* zinc-blende GaP in F-43m, +1.5% biaxial (001) strain at constant perpendicular cell length: PBE+rVV10L directionally averaged hole effective mass (harmonic mean) 0.184 mₑ, energy difference ΔE with respect to the unstrained lattice 4.760 meV per atom, average in-plane stress (tensile positive) 2.568 GPa; vs expt.: unstrained GaP (zincblende, F-43m): hole mass 0.5 m_e (300 K)
* Au2BiSn in P-6m2: r2SCAN meta-GGA enthalpy of formation -0.1 eV per atom